| Compound | System | Method | Remark | Result |
|---|---|---|---|---|
| MFM capacitor at 0 V (ferroelectric: tetragonal P4mm PbTiO3 (001), both electrodes: Pt (001)) | 13 cation planes thick, ending in PbO, fcc Pt strained to fit the film, abrupt single-domain model, at the interface that the polarization points away from | r²SCAN+rVV10 | not checked against measurements | distance from the film's outermost cations to the electrode's first plane 2.60 Å; buckling of the electrode's first plane 0.30 Å; Bader charge of the nearer half of the electrode 0.85 e/nm²; mean Bader charge of the film's outermost O -1.06 e; greatest height of the film's O beyond its outermost cations 0.46 Å |
| short-circuited Pt(111)/Pca2_1-ZrO2(001)/Pt(111) heterostructure | 8 cation planes thick, fcc Pt strained to fit the film, abrupt single-domain model, polarization counted from cubic fluorite, at the interface that the polarization points away from | r²SCAN+rVV10 | not checked against measurements; the electrode is strained by up to 5.3%; an electrode reconstructed | distance from the film's outermost cations to the electrode's first plane 3.15 Å; buckling of the electrode's first plane 0.04 Å; Bader charge of the nearer half of the electrode 0.99 e/nm²; mean Bader charge of the film's outermost O -1.11 e; greatest height of the film's O beyond its outermost cations 1.19 Å |
| short-circuited NiSi2(001)/ZrO2(001)/NiSi2(001) capacitor with a ferroelectric Pca2_1 film and Si-terminated electrodes | 8 cation planes thick, fluorite-type NiSi2 strained to fit the film, abrupt single-domain model, polarization counted from cubic fluorite, at the interface that the polarization points toward | r²SCAN+rVV10 | not checked against measurements; the electrode is strained by up to 5.8%; an electrode reconstructed | distance from the film's outermost cations to the electrode's first plane 2.28 Å; buckling of the electrode's first plane 0.03 Å; Bader charge of the nearer half of the electrode 1.85 e/nm²; mean Bader charge of the film's outermost O -1.50 e; greatest height of the film's O beyond its outermost cations 0.58 Å |
| a shorted capacitor of polar (Pca21) HfO2 (111) between Ir(111) electrodes | 6 cation planes thick, fcc Ir strained to fit the film, abrupt single-domain model, polarization counted from cubic fluorite, at the interface that the polarization points toward | r²SCAN+rVV10 | not checked against measurements | distance from the film's outermost cations to the electrode's first plane 2.76 Å; buckling of the electrode's first plane 0.17 Å; Bader charge of the nearer half of the electrode -1.41 e/nm²; mean Bader charge of the film's outermost O -1.24 e; greatest height of the film's O beyond its outermost cations 0.78 Å |
| a shorted capacitor of wurtzite Al0.67Sc0.33N (0001) on Pt(111) and under Al(111) | 8 cation planes thick, ordered alloy with zigzag chains of the rarer cation, fcc Pt and fcc Al strained to fit the film, abrupt single-domain model, polarized toward the top interface, at the interface that the polarization points toward | r²SCAN+rVV10 | not checked against measurements | distance from the film's outermost cations to the electrode's first plane 2.73 Å; buckling of the electrode's first plane 0.03 Å; Bader charge of the nearer half of the electrode -2.66 e/nm²; mean Bader charge of the film's outermost N -2.24 e; greatest height of the film's N beyond its outermost cations -0.50 Å |
| a shorted capacitor of polar (Pca21) Hf0.5Zr0.5O2 (001) between Mo(110) electrodes | 8 cation planes thick, ordered alloy, bcc Mo strained to fit the film, abrupt single-domain model, polarization counted from cubic fluorite, with 1/2 F added for each outermost cation at its top interface, polarized toward the top interface, at the interface that the polarization points away from | r²SCAN+rVV10 | not checked against measurements | distance from the film's outermost cations to the electrode's first plane 2.79 Å; buckling of the electrode's first plane 0.27 Å; Bader charge of the nearer half of the electrode 3.11 e/nm²; mean Bader charge of the film's outermost O -1.24 e; greatest height of the film's O beyond its outermost cations 1.48 Å |
| (0001)-oriented wurtzite AlN between short-circuited (110)-oriented TiN electrodes | 8 cation planes thick, rock-salt TiN strained to fit the film, abrupt single-domain model, at the interface that the polarization points away from | r²SCAN+rVV10 | not checked against measurements; the electrode is strained by up to 6.0% | distance from the film's outermost cations to the electrode's first plane 2.63 Å; buckling of the electrode's first plane 0.43 Å; Bader charge of the nearer half of the electrode 4.09 e/nm²; mean Bader charge of the film's outermost N -2.20 e; greatest height of the film's N beyond its outermost cations 0.80 Å |
| a shorted capacitor of polar (Pca21) ZrO2 (001) between N-ended MoN(0001) electrodes | 8 cation planes thick, NiAs-type MoN strained to fit the film, abrupt single-domain model, polarization counted from cubic fluorite, at the interface that the polarization points away from | r²SCAN+rVV10 | not checked against measurements; the electrode is strained by up to 7.6%; an electrode reconstructed | distance from the film's outermost cations to the electrode's first plane 3.83 Å; buckling of the electrode's first plane 0.36 Å; Bader charge of the nearer half of the electrode 1.98 e/nm²; mean Bader charge of the film's outermost O -1.21 e; greatest height of the film's O beyond its outermost cations 1.30 Å |
| short-circuited W(110)/Pca2_1-Hf0.5Zr0.5O2(001)/W(110) heterostructure | 8 cation planes thick, ordered alloy, bcc W strained to fit the film, single domain, polarization counted from cubic fluorite, with Si in place of all the outermost cations at its top interface, polarized away from the top interface, at the interface that the polarization points away from | r²SCAN+rVV10 | not checked against measurements; an interface reacted; the film reconstructed here | distance from the film's outermost cations to the electrode's first plane 2.67 Å; buckling of the electrode's first plane 0.23 Å; Bader charge of the nearer half of the electrode 5.46 e/nm²; mean Bader charge of the film's outermost O -1.31 e; greatest height of the film's O beyond its outermost cations 1.43 Å |
| a shorted capacitor of tetragonal (P4mm) BaTiO3 (001) between SrO-ended SrRuO3(001) electrodes | 17 cation planes thick, ending in TiO2, at -3% biaxial strain, cubic perovskite SrRuO3 strained to fit the film, abrupt single-domain model, at the interface that the polarization points toward | r²SCAN+rVV10 | not checked against measurements | distance from the film's outermost cations to the electrode's first plane 1.90 Å; buckling of the electrode's first plane 0.16 Å; Bader charge of the nearer half of the electrode 0.47 e/nm²; mean Bader charge of the film's outermost O -1.30 e; greatest height of the film's O beyond its outermost cations -0.16 Å |
| MFM capacitor at 0 V (ferroelectric: tetragonal P4mm BaTiO3 (001), both electrodes: V (001)) | 17 cation planes thick, ending in TiO2, bcc V strained to fit the film, abrupt single-domain model, at the interface that the polarization points toward | r²SCAN+rVV10 | not checked against measurements; the electrode is strained by up to 5.9% | distance from the film's outermost cations to the electrode's first plane 1.93 Å; buckling of the electrode's first plane 0.00 Å; Bader charge of the nearer half of the electrode 3.64 e/nm²; mean Bader charge of the film's outermost O -1.30 e; greatest height of the film's O beyond its outermost cations 0.00 Å |
| short-circuited Ru(0001)/Pca2_1-Hf0.5Zr0.5O2(111)/Ru(0001) heterostructure | 6 cation planes thick, ordered alloy, at +2% biaxial strain, hcp Ru strained to fit the film, abrupt single-domain model, polarization counted from cubic fluorite, at the interface that the polarization points away from | r²SCAN+rVV10 | not checked against measurements | distance from the film's outermost cations to the electrode's first plane 2.82 Å; buckling of the electrode's first plane 0.17 Å; Bader charge of the nearer half of the electrode 1.18 e/nm²; mean Bader charge of the film's outermost O -1.24 e; greatest height of the film's O beyond its outermost cations 0.93 Å |
| tetragonal (P4mm) PbTiO3(001) sandwiched between SrO-terminated SrRuO3(001) electrodes under short-circuit conditions | 17 cation planes thick, ending in TiO2, at -3% biaxial strain, cubic perovskite SrRuO3 strained to fit the film, abrupt single-domain model, at the interface that the polarization points toward | r²SCAN+rVV10 | not checked against measurements | distance from the film's outermost cations to the electrode's first plane 1.97 Å; buckling of the electrode's first plane 0.35 Å; Bader charge of the nearer half of the electrode -0.46 e/nm²; mean Bader charge of the film's outermost O -1.28 e; greatest height of the film's O beyond its outermost cations -0.32 Å |
| short-circuited WN(0001)/Hf0.5Zr0.5O2(111)/WN(0001) capacitor with a polar Pca2_1 film and W-terminated electrodes | 6 cation planes thick, ordered alloy, NiAs-type WN strained to fit the film, abrupt single-domain model, polarization counted from cubic fluorite, at the interface that the polarization points toward | r²SCAN+rVV10 | not checked against measurements | distance from the film's outermost cations to the electrode's first plane 2.79 Å; buckling of the electrode's first plane 0.17 Å; Bader charge of the nearer half of the electrode 0.12 e/nm²; mean Bader charge of the film's outermost O -1.30 e; greatest height of the film's O beyond its outermost cations 1.20 Å |
| thin-film AlN(0001) capacitor (wurtzite phase, IrO2-terminated SrIrO3(001) electrodes, short-circuited) | 8 cation planes thick, cubic perovskite SrIrO3 strained to fit the film, single domain, at the interface that the polarization points away from | r²SCAN+rVV10 | not checked against measurements; an electrode reconstructed; an interface reacted | distance from the film's outermost cations to the electrode's first plane 2.23 Å; buckling of the electrode's first plane 2.99 Å; Bader charge of the nearer half of the electrode -3.51 e/nm²; mean Bader charge of the film's outermost N -1.59 e; greatest height of the film's N beyond its outermost cations 2.90 Å |
| slab of hexagonal wurtzite GaN(0001) in contact on both sides with the (0001) surface of short-circuited cobalt electrodes | 8 cation planes thick, hcp Co strained to fit the film, abrupt single-domain model, at the interface that the polarization points toward | r²SCAN+rVV10 | not checked against measurements; an electrode reconstructed | distance from the film's outermost cations to the electrode's first plane 2.32 Å; buckling of the electrode's first plane 0.17 Å; Bader charge of the nearer half of the electrode -1.32 e/nm²; mean magnetic moment in the electrode's first plane 1.78 μB; mean Bader charge of the film's outermost N -1.57 e; greatest height of the film's N beyond its outermost cations -0.70 Å |
| shorted capacitor of wurtzite Al0.67Sc0.33N (0001) on Ti-ended TiN(111) and under Ru(0001) | 8 cation planes thick, ordered alloy with zigzag chains of the rarer cation, rock-salt TiN and hcp Ru strained to fit the film, abrupt single-domain model, polarized away from the top interface, at the interface that the polarization points away from | r²SCAN+rVV10 | not checked against measurements; the bottom electrode is strained by up to 5.6% | distance from the film's outermost cations to the electrode's first plane 2.53 Å; buckling of the electrode's first plane 0.12 Å; Bader charge of the nearer half of the electrode 1.97 e/nm²; mean Bader charge of the film's outermost N -1.93 e; greatest height of the film's N beyond its outermost cations 0.68 Å |
| wurtzite-phase Al0.67Sc0.33N(0001) layer between two aluminum (111) contacts held at the same potential | 8 cation planes thick, ordered alloy with zigzag chains of the rarer cation, fcc Al strained to fit the film, abrupt single-domain model, with 1/3 N added for each outermost cation at its top interface, polarized away from the top interface, at the interface that the polarization points away from | r²SCAN+rVV10 | not checked against measurements; an electrode reconstructed | distance from the film's outermost cations to the electrode's first plane 2.64 Å; buckling of the electrode's first plane 1.14 Å; Bader charge of the nearer half of the electrode 14.24 e/nm²; mean Bader charge of the film's outermost N -2.32 e; greatest height of the film's N beyond its outermost cations 3.01 Å |
| (0001)-oriented wurtzite GaN between short-circuited niobium-terminated NbN(111) electrodes | 8 cation planes thick, rock-salt NbN strained to fit the film, single domain, at the interface that the polarization points toward | r²SCAN+rVV10 | not checked against measurements; an interface reacted; the film reconstructed here | distance from the film's outermost cations to the electrode's first plane 3.00 Å; buckling of the electrode's first plane 0.00 Å; Bader charge of the nearer half of the electrode 12.72 e/nm²; mean Bader charge of the film's outermost N -1.59 e; greatest height of the film's N beyond its outermost cations 1.89 Å |
| wurtzite-phase AlN(0001) layer between two molybdenum (110) contacts held at the same potential | 8 cation planes thick, bcc Mo strained to fit the film, abrupt single-domain model, at the interface that the polarization points away from | r²SCAN+rVV10 | not checked against measurements | distance from the film's outermost cations to the electrode's first plane 2.62 Å; buckling of the electrode's first plane 0.03 Å; Bader charge of the nearer half of the electrode 4.24 e/nm²; mean Bader charge of the film's outermost N -2.17 e; greatest height of the film's N beyond its outermost cations 0.73 Å |
| MFM capacitor at 0 V (ferroelectric: tetragonal P4mm PbTiO3 (001), both electrodes: V (001)) | 16 cation planes thick, ending in TiO2 below and PbO above, bcc V strained to fit the film, abrupt single-domain model, polarized away from the top interface, at the interface that the polarization points away from | r²SCAN+rVV10 | not checked against measurements; the electrode is strained by up to 7.9% | distance from the film's outermost cations to the electrode's first plane 2.50 Å; buckling of the electrode's first plane 0.57 Å; Bader charge of the nearer half of the electrode 3.44 e/nm²; mean Bader charge of the film's outermost O -1.21 e; greatest height of the film's O beyond its outermost cations 0.46 Å |
| short-circuited WN(0001)/AlN(0001)/WN(0001) capacitor with a wurtzite film and W-terminated electrodes | 8 cation planes thick, NiAs-type WN strained to fit the film, abrupt single-domain model, at the interface that the polarization points away from | r²SCAN+rVV10 | not checked against measurements | distance from the film's outermost cations to the electrode's first plane 2.65 Å; buckling of the electrode's first plane 0.13 Å; Bader charge of the nearer half of the electrode 3.98 e/nm²; mean Bader charge of the film's outermost N -2.15 e; greatest height of the film's N beyond its outermost cations 0.82 Å |
| (0001)-oriented wurtzite Al0.67Sc0.33N between short-circuited titanium-terminated TiC(111) electrodes | 8 cation layers thick, ordered alloy with zigzag minority-cation chains, rock-salt TiC strained to match the film, abrupt single-domain model, interface with the polarization pointing toward it | r²SCAN+rVV10 | not checked against measurements; the electrode is strained by up to 7.1% | distance from the film's outermost cations to the electrode's first plane 2.17 Å; buckling of the electrode's first plane 0.02 Å; Bader charge of the nearer half of the electrode 2.60 e/nm²; mean Bader charge of the film's outermost N -2.26 e; greatest height of the film's N beyond its outermost cations -0.39 Å |
| short-circuited Al(111)/Pca2_1-HfO2(001)/Al(111) heterostructure | 8 cation planes thick, fcc Al strained to fit the film, abrupt single-domain model, polarization counted from cubic fluorite, at the interface that the polarization points away from | r²SCAN+rVV10 | not checked against measurements; the electrode is strained by up to 7.3% | distance from the film's outermost cations to the electrode's first plane 3.12 Å; buckling of the electrode's first plane 0.22 Å; Bader charge of the nearer half of the electrode 3.83 e/nm²; mean Bader charge of the film's outermost O -1.46 e; greatest height of the film's O beyond its outermost cations 1.23 Å |
| a shorted capacitor of wurtzite Al0.67Sc0.33N (0001) between Pt(111) electrodes | 8 cation planes thick, ordered alloy with zigzag chains of the rarer cation, fcc Pt strained to fit the film, abrupt single-domain model, with Al in place of all the outermost cations at its top interface, polarized away from the top interface, at the interface that the polarization points away from | r²SCAN+rVV10 | not checked against measurements | distance from the film's outermost cations to the electrode's first plane 2.51 Å; buckling of the electrode's first plane 0.36 Å; Bader charge of the nearer half of the electrode 0.18 e/nm²; mean Bader charge of the film's outermost N -1.92 e; greatest height of the film's N beyond its outermost cations 0.44 Å |
| short-circuited ZrB2(0001)/Al0.67Sc0.33N(0001)/ZrB2(0001) capacitor with a wurtzite film and B-terminated electrodes | 8 cation planes thick, ordered alloy with zigzag chains of the rarer cation, AlB2-type ZrB2 strained to fit the film, abrupt single-domain model, at the interface that the polarization points away from | r²SCAN+rVV10 | not checked against measurements | distance from the film's outermost cations to the electrode's first plane 2.24 Å; buckling of the electrode's first plane 0.48 Å; Bader charge of the nearer half of the electrode 5.01 e/nm²; mean Bader charge of the film's outermost N -2.18 e; greatest height of the film's N beyond its outermost cations 0.49 Å |
| (0001)-oriented wurtzite Al0.67Sc0.33N between short-circuited silicon-terminated NiSi2(111) electrodes | 8 cation planes thick, ordered alloy with zigzag chains of the rarer cation, fluorite-type NiSi2 strained to fit the film, abrupt single-domain model, at the interface that the polarization points away from | r²SCAN+rVV10 | not checked against measurements | distance from the film's outermost cations to the electrode's first plane 2.37 Å; buckling of the electrode's first plane 0.12 Å; Bader charge of the nearer half of the electrode 4.70 e/nm²; mean Bader charge of the film's outermost N -2.21 e; greatest height of the film's N beyond its outermost cations 0.72 Å |
| NiAl(001)/KNbO3(001)/NiAl(001) capacitor (P4mm film, Ni-terminated electrodes) under short-circuit boundary conditions | 17 cation planes thick, ending in KO, CsCl-type NiAl strained to fit the film, abrupt single-domain model, at the interface that the polarization points away from | r²SCAN+rVV10 | not checked against measurements | distance from the film's outermost cations to the electrode's first plane 2.33 Å; buckling of the electrode's first plane 0.34 Å; Bader charge of the nearer half of the electrode 2.08 e/nm²; mean Bader charge of the film's outermost O -1.16 e; greatest height of the film's O beyond its outermost cations 0.34 Å |
| a shorted capacitor of tetragonal (P42/nmc) ZrO2 (100) between Ti-ended TiN(111) electrodes | 8 cation planes thick, clamped to the polar phase's lattice, pseudocubic indices, fourfold axis in the plane along the polar phase's long axis, rock-salt TiN strained to fit the film, abrupt single-domain model, at the wider of its two interfaces | r²SCAN+rVV10 | not checked against measurements | distance from the film's outermost cations to the electrode's first plane 2.66 Å; buckling of the electrode's first plane 0.17 Å; Bader charge of the nearer half of the electrode 5.83 e/nm²; mean Bader charge of the film's outermost O -1.41 e; greatest height of the film's O beyond its outermost cations 1.51 Å |
| a shorted capacitor of polar (Pca21) Hf0.5Zr0.5O2 (001) between V(110) electrodes | 8 cation planes thick, ordered alloy, bcc V strained to fit the film, abrupt single-domain model, polarization counted from cubic fluorite, at the interface that the polarization points toward | r²SCAN+rVV10 | not checked against measurements; the film reconstructed here | distance from the film's outermost cations to the electrode's first plane 2.49 Å; buckling of the electrode's first plane 0.39 Å; Bader charge of the nearer half of the electrode 3.23 e/nm²; mean Bader charge of the film's outermost O -1.37 e; greatest height of the film's O beyond its outermost cations 1.22 Å |
| (0001)-oriented wurtzite Al0.67Sc0.33N between short-circuited titanium-terminated TiN(111) electrodes | 8 cation planes thick, ordered alloy with zigzag chains of the rarer cation, at -2% biaxial strain, rock-salt TiN strained to fit the film, abrupt single-domain model, at the interface that the polarization points toward | r²SCAN+rVV10 | not checked against measurements; the electrode is strained by up to 7.5% | distance from the film's outermost cations to the electrode's first plane 2.63 Å; buckling of the electrode's first plane 0.21 Å; Bader charge of the nearer half of the electrode -0.73 e/nm²; mean Bader charge of the film's outermost N -2.23 e; greatest height of the film's N beyond its outermost cations -0.56 Å |
| a shorted capacitor of wurtzite GaN (0001) between B-ended TiB2(0001) electrodes | 8 cation planes thick, AlB2-type TiB2 strained to fit the film, abrupt single-domain model, at the interface that the polarization points away from | r²SCAN+rVV10 | not checked against measurements; the electrode is strained by up to 5.2% | distance from the film's outermost cations to the electrode's first plane 2.47 Å; buckling of the electrode's first plane 0.46 Å; Bader charge of the nearer half of the electrode 6.11 e/nm²; mean Bader charge of the film's outermost N -1.74 e; greatest height of the film's N beyond its outermost cations 0.66 Å |